Calculated properties

crystal, case, theory, nearest-neighbour distance from the molecule's O to surface W [angstrom], maximum O-H bond elongation upon adsorption [%], net Bader charge of the adsorbed molecule [e]
bare W(110), "H2O adsorbed on a full inhibitor layer of (dimethylamino)dimethyl(octyl)silane (bound by SiMe2(nOct)(NMe2) → SiC11H26N* + CH3*; 1.3 per nm²), 1.48 nm² cell", r2SCAN+rVV10, 2.47, 4, -0.10